DFT results

Crystal	Symmetry	Method	Bulk modulus B_0 [GPa]
AgZn2BSe4	I-42m	r²SCAN	71
CuScTi2S6	P1	r²SCAN	53
CaAc2ZrTe6	P2_1/c	r2SCAN+rVV10	44
HfZrO2Se2	P21	r²SCAN	137
HgHf2GeTe2	P6_3/mmc	r2SCAN+rVV10	34
RbY3F10	Fm-3m	r2SCAN+rVV10	99
SrHf20Se12	R-3m	r²SCAN	118
Ba4W3S7	Fm-3m	r²SCAN	51